DFT results

At the Boltzmann equation in r²SCAN, with Te's mass set to 32.1 level, InMgCuTe₃ [Cm, No. 8] (temperature: 300, mass of: Te, mass: 32.1) shows a coherence fraction κ_C/(κ_P + κ_C) at 300 K from r2SCAN BTE calculations with one element's mass modified of 1.13 %, a four-phonon contribution to the total scattering rate of heat-carrying phonons at 300 K with one element's mass modified (BTE, r2SCAN) of 18.0 %, a phonon mean free path at 50% cumulative lattice thermal conductivity at 300 K (BTE, r2SCAN, one element's mass changed) of 165.4 nm, a lattice thermal conductivity along the a axis at 300 K from the Boltzmann transport equation in r2SCAN with the atomic mass of one element changed of 6.23 W/(m K), a b-direction κ_ph at 300 K from the Peierls–Boltzmann equation at the r²SCAN level, with one element assigned a different atomic mass of 8.42 W/(m K) and a r²SCAN Boltzmann transport lattice thermal conductivity κ_lat along c at 300 K with an artificial mass for one element of 6.05 W/(m K).
According to Boltzmann equation in r²SCAN+rVV10, with As's mass set to 31, SnMgAsP [I2₁2₁2₁, No. 24] (temperature: 300, mass of: As, mass: 31.0) has a coherence fraction κ_C/(κ_P + κ_C) at 300 K from r2SCAN BTE calculations with one element's mass modified of 0.63 %, a four-phonon contribution to the total scattering rate of heat-carrying phonons at 300 K with one element's mass modified (BTE, r2SCAN) of 9.1 %, a phonon mean free path at 50% cumulative lattice thermal conductivity at 300 K (BTE, r2SCAN, one element's mass changed) of 234.7 nm, a lattice thermal conductivity along the a axis at 300 K from the Boltzmann transport equation in r2SCAN with the atomic mass of one element changed of 14.78 W/(m K), a b-direction κ_ph at 300 K from the Peierls–Boltzmann equation at the r²SCAN level, with one element assigned a different atomic mass of 15.55 W/(m K) and a r²SCAN Boltzmann transport lattice thermal conductivity κ_lat along c at 300 K with an artificial mass for one element of 16.94 W/(m K).
At the Boltzmann equation in r²SCAN+rVV10, with Be's mass set to 300 level, Sn₂CdBeP₄ [I4̄, No. 82] (temperature: 300, mass of: Be, mass: 300.0) shows a coherence fraction κ_C/(κ_P + κ_C) at 300 K from r2SCAN BTE calculations with one element's mass modified of 0.30 %, a four-phonon contribution to the total scattering rate of heat-carrying phonons at 300 K with one element's mass modified (BTE, r2SCAN) of 8.5 %, a phonon mean free path at 50% cumulative lattice thermal conductivity at 300 K (BTE, r2SCAN, one element's mass changed) of 225.4 nm, a lattice thermal conductivity along the a axis at 300 K from the Boltzmann transport equation in r2SCAN with the atomic mass of one element changed of 14.43 W/(m K), a b-direction κ_ph at 300 K from the Peierls–Boltzmann equation at the r²SCAN level, with one element assigned a different atomic mass of 14.43 W/(m K) and a r²SCAN Boltzmann transport lattice thermal conductivity κ_lat along c at 300 K with an artificial mass for one element of 13.69 W/(m K).
At the Boltzmann equation in r²SCAN+rVV10, with P's mass set to 74.9 level, ordered In₀.₅Ga₀.₅As₀.₅P₀.₅ [R3m, No. 160] (temperature: 300, mass of: P, mass: 74.9) shows a coherence fraction κ_C/(κ_P + κ_C) at 300 K from r2SCAN BTE calculations with one element's mass modified of 0.34 %, a four-phonon contribution to the total scattering rate of heat-carrying phonons at 300 K with one element's mass modified (BTE, r2SCAN) of 13.5 %, a phonon mean free path at 50% cumulative lattice thermal conductivity at 300 K (BTE, r2SCAN, one element's mass changed) of 108.6 nm, a lattice thermal conductivity along the a axis at 300 K from the Boltzmann transport equation in r2SCAN with the atomic mass of one element changed of 19.11 W/(m K), a b-direction κ_ph at 300 K from the Peierls–Boltzmann equation at the r²SCAN level, with one element assigned a different atomic mass of 19.11 W/(m K) and a r²SCAN Boltzmann transport lattice thermal conductivity κ_lat along c at 300 K with an artificial mass for one element of 17.17 W/(m K).
At the Boltzmann equation in r²SCAN, with Mg's mass set to 112.4 level, MgAl2O4 spinel [Fd-3m] (temperature: 300, mass of: Mg, mass: 112.4) shows a coherence fraction κ_C/(κ_P + κ_C) at 300 K from r2SCAN BTE calculations with one element's mass modified of 4.00 %, a four-phonon contribution to the total scattering rate of heat-carrying phonons at 300 K with one element's mass modified (BTE, r2SCAN) of 2.0 %, a phonon mean free path at 50% cumulative lattice thermal conductivity at 300 K (BTE, r2SCAN, one element's mass changed) of 110.7 nm, a lattice thermal conductivity along the a axis at 300 K from the Boltzmann transport equation in r2SCAN with the atomic mass of one element changed of 26.86 W/(m K), a b-direction κ_ph at 300 K from the Peierls–Boltzmann equation at the r²SCAN level, with one element assigned a different atomic mass of 26.86 W/(m K) and a r²SCAN Boltzmann transport lattice thermal conductivity κ_lat along c at 300 K with an artificial mass for one element of 26.86 W/(m K).
According to Boltzmann equation in r²SCAN+rVV10, with Hg's mass set to 65.4, ordered Hg₀.₂Cd₀.₈Te [R3m, No. 160] (temperature: 300, mass of: Hg, mass: 65.4) has a coherence fraction κ_C/(κ_P + κ_C) at 300 K from r2SCAN BTE calculations with one element's mass modified of 6.73 %, a four-phonon contribution to the total scattering rate of heat-carrying phonons at 300 K with one element's mass modified (BTE, r2SCAN) of 40.7 %, a phonon mean free path at 50% cumulative lattice thermal conductivity at 300 K (BTE, r2SCAN, one element's mass changed) of 42.9 nm, a lattice thermal conductivity along the a axis at 300 K from the Boltzmann transport equation in r2SCAN with the atomic mass of one element changed of 2.28 W/(m K), a b-direction κ_ph at 300 K from the Peierls–Boltzmann equation at the r²SCAN level, with one element assigned a different atomic mass of 2.28 W/(m K) and a r²SCAN Boltzmann transport lattice thermal conductivity κ_lat along c at 300 K with an artificial mass for one element of 1.97 W/(m K).
At the Boltzmann equation in r²SCAN, with Sr's mass set to 137.3 level, Ca₂SrO₃ [P3̄m1, No. 164] (temperature: 300, mass of: Sr, mass: 137.3) shows a coherence fraction κ_C/(κ_P + κ_C) at 300 K from r2SCAN BTE calculations with one element's mass modified of 2.95 %, a four-phonon contribution to the total scattering rate of heat-carrying phonons at 300 K with one element's mass modified (BTE, r2SCAN) of 6.6 %, a phonon mean free path at 50% cumulative lattice thermal conductivity at 300 K (BTE, r2SCAN, one element's mass changed) of 29.7 nm, a lattice thermal conductivity along the a axis at 300 K from the Boltzmann transport equation in r2SCAN with the atomic mass of one element changed of 8.99 W/(m K), a b-direction κ_ph at 300 K from the Peierls–Boltzmann equation at the r²SCAN level, with one element assigned a different atomic mass of 8.99 W/(m K) and a r²SCAN Boltzmann transport lattice thermal conductivity κ_lat along c at 300 K with an artificial mass for one element of 6.27 W/(m K).
According to Boltzmann equation in r²SCAN, with K's mass set to 133, IrKSe₂ [R3̄m, No. 166] (temperature: 300, mass of: K, mass: 133.0) has a coherence fraction κ_C/(κ_P + κ_C) at 300 K from r2SCAN BTE calculations with one element's mass modified of 0.96 %, a four-phonon contribution to the total scattering rate of heat-carrying phonons at 300 K with one element's mass modified (BTE, r2SCAN) of 19.9 %, a phonon mean free path at 50% cumulative lattice thermal conductivity at 300 K (BTE, r2SCAN, one element's mass changed) of 16.8 nm, a lattice thermal conductivity along the a axis at 300 K from the Boltzmann transport equation in r2SCAN with the atomic mass of one element changed of 7.60 W/(m K), a b-direction κ_ph at 300 K from the Peierls–Boltzmann equation at the r²SCAN level, with one element assigned a different atomic mass of 7.60 W/(m K) and a r²SCAN Boltzmann transport lattice thermal conductivity κ_lat along c at 300 K with an artificial mass for one element of 1.89 W/(m K).